Computed values

- CuMoTiHf (P4mm), neutral Mo-on-Hf antisite, 32-atom supercell: optPBE-vdW N(E) within ~0.4 eV of EF 0.925 states/eV per atom
- In2GeSTe2 (P3m1), neutral Te-on-S antisite, 24-atom supercell: DFT (LDA) N(E) within ~0.4 eV of EF 0.372 states/eV per atom
- Hf3PtS4Te4 (P2/m): r2SCAN+D3(BJ) N(E) within ~0.4 eV of EF 0.249 states/eV per atom
- Ni3B (P1), Co substituting for Ni (next to 3 B and 10 Ni), 1 out of 24: HISS (remark: doubtful: the cells may differ in a second way, such as a distortion that only some of them made, so their differences needn't come from the stated change) N(E) within ~0.4 eV of EF 0.265 states/eV per atom, spin polarisation in the vicinity of the Fermi level -5.40 %, total spin magnetic moment of the cell 11.03 Bohr magnetons, largest local magnetic moment (spin contribution) 1.808 Bohr magnetons